Formula	Case	Theory	Remark	Total ionization cross section at an incident electron energy of 70 eV [Å²]	Total ionization cross section at an incident electron energy of 100 eV [Å²]	Total ionization cross section at an incident electron energy of 200 eV [Å²]	Total ionization cross section at an incident electron energy of 500 eV [Å²]	Total ionization cross section at an incident electron energy of 1000 eV [Å²]
gaseous SiHI	name: iodosilylene	binary-encounter-Bethe (BEB) theory on G0W0 levels//ωB97X-D3(BJ)	not checked against measurements	9.80	8.82	6.26	3.38	1.97